DFT results

cubic ZrOS | rev-vdW-DF2 | magnetic moment: 0.00 μB/atom
filled skutterudite Os4BaSb12 | r2SCAN meta-GGA | magnetic moment: 0.00 μB/atom
CrMnTe2 (space group #131) | r2SCAN+rVV10 | magnetic moment: 0.00 μB/atom
Sm2CF2 (space group P-3m1) | r2SCAN meta-GGA (remark: 4f moments left out) | magnetic moment: 0.00 μB/atom
Al2Au2Sr (space group #129) | r2SCAN+rVV10 | magnetic moment: 0.00 μB/atom
Bi2CuZr6 (space group #189) | DFT (PBEsol) | magnetic moment: 0.00 μB/atom
Al2TeO6 (space group P-31m) | r2SCAN meta-GGA | magnetic moment: 0.00 μB/atom
CdK2Ge2F12 (space group #160) | r2SCAN meta-GGA | magnetic moment: 0.00 μB/atom
NiLaGe2Si (space group #44) | r2SCAN meta-GGA | magnetic moment: 0.00 μB/atom
MoO3-II (space group P21/m) | r2SCAN meta-GGA | magnetic moment: 0.00 μB/atom
ThGeTe4 (space group #36) | HSE06+D3 | magnetic moment: 0.00 μB/atom
Cu3Au-type SnNi3 | DFT (PBE) | magnetic moment: 0.00 μB/atom
BiPbPt (space group #216) | r2SCAN+rVV10 | magnetic moment: 0.00 μB/atom
Nb2O4IBr (space group #6) | r2SCAN+rVV10 | magnetic moment: 0.00 μB/atom
K2S2O6 (space group #150) | r2SCAN meta-GGA | magnetic moment: 0.00 μB/atom
Nb4CuGeH2 (space group I422) | DFT (PBEsol) | magnetic moment: 0.00 μB/atom
Nb4K3RbN8 (space group #81) | HSE06 hybrid DFT | magnetic moment: 0.00 μB/atom
LiTi5N6 (space group C2/m) | r2SCAN meta-GGA | magnetic moment: 0.00 μB/atom
ordered GaSb0.2P0.8 (space group #8) | HSE06 hybrid DFT | magnetic moment: 0.00 μB/atom
Na5NTe (space group P4/mmm) | r2SCAN meta-GGA | magnetic moment: 0.00 μB/atom
Hf3ZrO4Se4 (space group R3) | r2SCAN meta-GGA | magnetic moment: 0.00 μB/atom
RuCoMgSc5 (space group #8) | r2SCAN meta-GGA | magnetic moment: 0.01 μB/atom
BiNaS2 (space group #227) | r2SCAN meta-GGA | magnetic moment: 0.00 μB/atom
InI (space group #221) | r2SCAN+rVV10 | magnetic moment: 0.00 μB/atom
RhTe3 (space group C2/m) | r2SCAN+D4 | magnetic moment: 0.00 μB/atom
ReW2B2C2 (space group #186) | r2SCAN meta-GGA | magnetic moment: 0.00 μB/atom
Zn2Pd3Ba (space group #65) | r2SCAN meta-GGA | magnetic moment: 0.00 μB/atom
FeLiK3H6 (space group #166) | r2SCAN meta-GGA | magnetic moment: 0.00 μB/atom
GaYGe (space group #156) | r2SCAN meta-GGA | magnetic moment: 0.00 μB/atom
In4Ir4Sr3 (space group #217) | r2SCAN meta-GGA | magnetic moment: 0.00 μB/atom
alpha-Na3PO4 | r2SCAN meta-GGA | magnetic moment: 0.00 μB/atom
Ni2BaP2 (space group #139) | r2SCAN+rVV10 | magnetic moment: 0.00 μB/atom